Calculations on a (100) slab of Ca₃Rh₄Ge₁₃ (space group Pm3̄n) (a different cut) with r2SCAN yield a surface energy σ of 0.90 J/m^2.
With r²SCANh, we obtain for Zn₈Ge₆IrNbO₂₄ (space group P1̄) (spin-restricted) a volume of 9.5 Å3/atom.
With the study of doping limits (r²SCAN, against HSE06's band edges), we obtain for In3GaO6 (space group R-3) a lowest Fermi level attainable by p-type doping, referenced to the VBM of 1.10 eV and a CBM energy minus n-type Fermi-level pinning energy of -1.77 eV.
With r²SCAN+rVV10, we obtain for Bi₃TeS₂ (space group P3̄m1) a density ρ of 7.54 g cm⁻³, a decomposition energy ΔEd (compound minus competing phases) of 36 meV per atom, an energy of cohesion of 3.01 eV/atom and an electronic density of states at the Fermi level N(EF) of 0.04 per eV per atom.